Calculations on CuPt-ordered InSb0.5As0.5 with r2SCAN+rVV10 yield a nearest-neighbour In–As distance of 2.63 Å and a nearest-neighbour In–Sb distance of 2.77 Å. Calculations on a bromine self-interstitial (Br_{i}) in cubic LiSr2(CN2)Br3 in Fd-3m with r2SCAN with HSE06 band edges yield a number of singly occupied orbitals in the +1 charge state of 0.00, a number of singly occupied orbitals in the 0 charge state of 1 and a number of singly occupied orbitals in the -1 charge state of 0.00. Calculations on the (10-1) surface of low-temperature monoclinic BaBiO3 in P21/c (ending in half a plane of O over O, from the bulk band edges) with HSE yield an EA of 4.10 eV. Calculations on the random-alloy phase of (ScxIn1−x)2Ge2O7 (x = 0.9) in C2/m with HSE yield a theoretical band gap including spin-orbit coupling of 5.77 eV, a theoretical direct band gap of 5.78 eV and a theoretical band gap bowing parameter of 3.60 eV.